Formula; System; Theory; Remark; Quadrupole coupling C_Q of ¹¹⁵In [MHz]
reduced-density amorphous InGaZnO4 (ρ = 4.75 g cm⁻³); "In atom (bonded to 4 O; to 5 O without the defect; 3.41 Å from the defect) at an O vacancy holding two H (charge +2; as one H on metal and a hydroxyl; the missing O was bonded to 2 In, 1 Ga and 1 Zn; nearest metals Zn at 2.0 Å, Ga at 2.1 Å, In at 2.6 Å, In at 2.7 Å and Ga at 3.3 Å)"; LAK on r2SCAN geometries; "such values missed their lab check, which had only other elements; a learned potential made the glass"; -233